Computed values

r2SCAN on HSE06 geometries predicts that the Ca_Ga–Mg_Ga complex in GaN (gallium mononitride) (charge -1, spin 1/2, about Cs symmetry, nucleus: Ga with 4 N at 1.90 to 1.97 Å, 3.43 Å from the atom with the most spin, mean of 2 alike) (remark: the isotropic part lacks core polarization; in a test radical the isotropic part was over 25% off the all-electron value) has an isotropic hyperfine parameter a(⁶⁹Ga) of -5.02 MHz and a ⁶⁹Ga anisotropic hyperfine parameter b (A∥ = a + 2b) of 0.42 MHz.
PBEsol on HSE06 geometries gives the Fe_Ga–N_O complex in β-gallium sesquioxide (C2/m, No. 12) (charge +1, spin 5/2, on the Ga site with 6 O at a mean 2.00 Å and the O site with 3 Ga at a mean 1.87 Å, about Cs symmetry, nucleus: Ga with 4 O at 1.83 to 1.86 Å, 3.34 Å from the atom with the most spin, mean of 2 alike) (remark: the isotropic part lacks core polarization) an isotropic hyperfine parameter a(⁶⁹Ga) of 11.0 MHz and a ⁶⁹Ga anisotropic hyperfine parameter b (A∥ = a + 2b) of 0.97 MHz.